Compound & Case & Theory & Remark & Result \\
\hline
a-HfO$_{2}$ (F coverage: 6.7 nm⁻²) & reaction Ru(tmm)(CO)3 → Ru(tmm)(CO)2* + CO (Ru(tmm)(CO)3 = tricarbonyl(trimethylenemethane)ruthenium) at a full inhibitor layer of butanethiol (bound by BuSH + F* → C4H9S* + HF; 4.2 per nm²), in-plane cell area 1.19 nm², pressure of the gas 10 Pa & transition-state theory on r2SCAN+rVV10 & not checked against measurements; a higher saddle may lie on the way; a surface atom is drawn up, over an unknown barrier; an unconfirmed saddle; one patch of a glass that a learned potential made; the slab has a lower form; with estimated vibrations & log10 of the site-normalized net reaction rate in s⁻¹ at 150 °C, with competing channels neglected -31.4; log10 of the site-normalized net reaction rate in s⁻¹ at 250 °C, with competing channels neglected -25.6; log10 of the site-normalized net reaction rate in s⁻¹ at 350 °C, with competing channels neglected -21.6 \\
amorphous SiO$_{2}$ with 4.1 OH per 100 Å² of surface & reaction O-[C10H23Si]* + MoO2Cl2 → O-MoOCl2(O[C10H23Si])* at a full inhibitor layer of (dimethylamino)dimethyl(octyl)silane (bound by SiMe2(nOct)(NMe2) + H* → SiC10H23* + C2H7N; 2.8 per nm²), less one molecule per cell,, in-plane cell area 1.45 nm², pressure of the gas 10 Pa & transition-state theory on ωB97M-V//r2SCAN+rVV10 & not checked against measurements; one patch of a glass that a learned potential made; the product can fall back, so it assumes a further step that takes 1 s; the reference layer relaxed to a lower form; the slab has a lower form; with estimated vibrations & log10 of the site-normalized net reaction rate in s⁻¹ at 250 °C, with competing channels neglected -11.8; log10 of the site-normalized net reaction rate in s⁻¹ at 400 °C, with competing channels neglected -11.8; log10 of the site-normalized net reaction rate in s⁻¹ at 550 °C, with competing channels neglected -12.3 \\